Calculated properties

* GeV₃O₉ [Cc, no. 9]: r2SCAN+U compression modulus 51 GPa
* HfTiC₂ [R3̄m, no. 166]: r²SCAN compression modulus 250 GPa
* BiSiTe₃ [R3̄, no. 148]: r2SCAN+rVV10 compression modulus 23 GPa
* GaHf₂TaO₈ [I4̄2m, no. 121]: GGA-PBEsol compression modulus 233 GPa
* Co3CuAl4Si2 [P-3m1]: r²SCAN compression modulus 165 GPa
* double perovskite Ba₂GdSbO₆: r²SCAN compression modulus 141 GPa
* Cu₂MgGeTe₄ [I4̄2m, no. 121]: r²SCAN compression modulus 50 GPa
* NaAcS₂ [I4₁/amd, no. 141]: r2SCAN+rVV10 compression modulus 44 GPa